First-principles data

InGa2As3 in No. 44, (010) facet, 6.2 Å slab by WC => IP 4.98 eV
AuCuSb2 in No. 164 by PET-OMat-S (machine-learned potential) => lowest ω_opt(Γ) (< 0 if imaginary) 65.06 cm⁻¹
wurtzite SiGe in P63mc, (10-10) surface, 16.9 Å film, hydrogen-capped by DFT (PBEsol) => z_max − z_min of the non-H nuclei in the slab 14.60 angstrom, minimum interatomic distance excluding H atoms 2.390 angstrom
CdHgBe2S4 in P3m1, (11-20) surface, 9.3 Å film by DFT (PBEsol) => E_surf 0.11 J/m2